formula; space group; system; theory; longest center-to-vertex distance in the Fe coordination polyhedron [Å]; out-of-plane strain ε_⊥ for the (001) orientation [%]
Co-Fe compound Co2Fe3; C2/m; (001) biaxial strain, ε = +1.2%; DFT-r2SCAN; 2.506; -0.635